## Pd2Cu3In [P-62m]
HISS results
average DOS within approximately ±0.2 eV of the Fermi level: 0.261 states/eV per atom

## Mg$_3$Ir$_2$RhGa$_3$ [No. 189]
SG4 results
average DOS within approximately ±0.2 eV of the Fermi level: 0.375 states/eV per atom

## Hf4AlB2Te [P-6m2]
TM results
average DOS within approximately ±0.2 eV of the Fermi level: 0.501 states/eV per atom

## Ta$_3$TiMo$_2$ [No. 123]
SCAN results
average DOS within approximately ±0.2 eV of the Fermi level: 1.069 states/eV per atom

## La$_3$ZnCd$_2$ [No. 123], lattice fixed to that of La$_3$ZnIn$_2$
PBEsol+SOC results
average DOS within approximately ±0.2 eV of the Fermi level: 1.070 states/eV per atom

## Ga$_3$AsSb$_2$ [No. 156]
DFT-r2SCAN results
average DOS within approximately ±0.2 eV of the Fermi level: 0.021 states/eV per atom

## CdO [Pm-3m]
DFT (LDA) results
average DOS within approximately ±0.2 eV of the Fermi level: 0.309 states/eV per atom
avg. Fermi velocity v$_F$: 1.576 10⁵ m/s

## Cu2Al7 [P-31m]
MS-B86bl results
remark: doubtful
average DOS within approximately ±0.2 eV of the Fermi level: 0.326 states/eV per atom

## epsilon1-tricopper germanide
r2SCAN+D3(BJ)-ATM results
average DOS within approximately ±0.2 eV of the Fermi level: 0.262 states/eV per atom

## HfTiTe$_6$ [No. 6]
DFT (LDA) results
average DOS within approximately ±0.2 eV of the Fermi level: 0.330 states/eV per atom

## NbPt$_3$ [No. 221], +0.5% equibiaxial strain in (001)
DFT-r2SCAN results
average DOS within approximately ±0.2 eV of the Fermi level: 1.287 states/eV per atom
avg. Fermi velocity v$_F$: 2.526 10⁵ m/s
E$_{strained}$ − E$_{unstrained}$: 0.752 meV per atom
mean in-plane stress (negative in compression): 1.491 GPa

## TiV2CN2 [P3m1], on the lattice of TiW2CN2
DFT-HSE06 results
remark: doubtful: the cells may be in different spin or electronic states, so their differences needn't come from the stated change
average DOS within approximately ±0.2 eV of the Fermi level: 0.089 states/eV per atom

## Be$_4$ZrTi [No. 71], +1% biaxial strain in (001), no Poisson relaxation
HISS results
average DOS within approximately ±0.2 eV of the Fermi level: 0.368 states/eV per atom

## Y$_2$Ir$_2$In [No. 71], -1.5% equibiaxial strain in (100)
DFT (LDA) results
average DOS within approximately ±0.2 eV of the Fermi level: 0.656 states/eV per atom
E$_{strained}$ − E$_{unstrained}$: 5.205 meV per atom
mean in-plane stress (negative in compression): -2.755 GPa

## Au$_2$In$_2$Sb [No. 164]
DFT-HSE06 results
remark: doubtful
average DOS within approximately ±0.2 eV of the Fermi level: 0.361 states/eV per atom

## NiAu$_2$ [No. 139]
AM05 results
remark: doubtful: the average over energy may be far from the value at the Fermi level itself, and can even change the other way
average DOS within approximately ±0.2 eV of the Fermi level: 0.887 states/eV per atom
avg. Fermi velocity v$_F$: 3.508 10⁵ m/s

## Zr$_3$VIn$_2$C$_2$ [No. 156]
DFT-r2SCAN results
average DOS within approximately ±0.2 eV of the Fermi level: 0.385 states/eV per atom

## Hf$_2$TiCN$_2$ [No. 139], lattice fixed to that of Hf$_2$ZrCN$_2$
DFT-PBEsol results
average DOS within approximately ±0.2 eV of the Fermi level: 0.294 states/eV per atom
intraband plasma frequency ω$_p$ (isotropic average): 5.888 eV
free-carrier plasma energy in the ab plane: 6.727 eV
Drude plasma frequency for light polarized along c: 3.673 eV
ρ × λ (directional average): 10.67 10⁻¹⁶ Ω m²
basal-plane ρλ: 8.513 10⁻¹⁶ Ω m²

## HfTiGaC [No. 164]
MS1 results
average DOS within approximately ±0.2 eV of the Fermi level: 0.313 states/eV per atom

## Cu$_3$AsS$_4$ [No. 215], +2% axial strain in the [110] direction
LAK results
average DOS within approximately ±0.2 eV of the Fermi level: 0.272 states/eV per atom

## MgTiPt$_6$ [No. 123]
r2SCAN+SOC results
average DOS within approximately ±0.2 eV of the Fermi level: 0.638 states/eV per atom

## ZrTiMo [No. 156]
r2SCAN+rVV10 results
average DOS within approximately ±0.2 eV of the Fermi level: 0.894 states/eV per atom
avg. Fermi velocity v$_F$: 2.970 10⁵ m/s

## SrRhFeB$_2$ [No. 119]
DFT-r2SCAN results
remark: doubtful: a missing or small moment may come from starting with too little spin, or none
average DOS within approximately ±0.2 eV of the Fermi level: 0.635 states/eV per atom

## Ti3MoIr2 [Cmmm], +0.5% biaxial strain in the (001) plane
DFT-HSE06 results
average DOS within approximately ±0.2 eV of the Fermi level: 0.178 states/eV per atom
E$_{strained}$ − E$_{unstrained}$: 1.189 meV per atom
mean in-plane stress (negative in compression): 2.530 GPa

## Sc$_2$RhNi [No. 123], lattice fixed to that of Sc$_2$RhPd
DFT-r2SCAN results
average DOS within approximately ±0.2 eV of the Fermi level: 0.498 states/eV per atom
avg. Fermi velocity v$_F$: 5.270 10⁵ m/s

## GaGe [P4/nmm], on the lattice of SnGe
TM results
remark: doubtful: the cell isn't fully relaxed
average DOS within approximately ±0.2 eV of the Fermi level: 0.491 states/eV per atom
avg. Fermi velocity v$_F$: 8.299 10⁵ m/s

## BaMgSiSn$_2$ [No. 119]
MS2 results
average DOS within approximately ±0.2 eV of the Fermi level: 0.317 states/eV per atom

## IrPt2Sn [P4/mmm]
DFT-HSE06 results
average DOS within approximately ±0.2 eV of the Fermi level: 0.454 states/eV per atom
avg. Fermi velocity v$_F$: 3.842 10⁵ m/s
shear modulus (VRH average): 102.8 GPa
Young's modulus E in the Hill approximation: 271.5 GPa
elastic stiffness c11: 370.9 GPa
elastic stiffness c12: 195.0 GPa

## Ga3Pt2 [P-3m1]
DFT-PBEsol results
average DOS within approximately ±0.2 eV of the Fermi level: 0.236 states/eV per atom

## alpha-tungsten diphosphide, shear strain of +5.4% between the [100] and [010] directions
DFT-HSE06 results
average DOS within approximately ±0.2 eV of the Fermi level: 0.183 states/eV per atom

## platinum monoboride (PtB) [No. 164]
DFT (LDA) results
average DOS within approximately ±0.2 eV of the Fermi level: 0.088 states/eV per atom

## V3Te2 [I4/mmm]
DFT (LDA) results
average DOS within approximately ±0.2 eV of the Fermi level: 0.738 states/eV per atom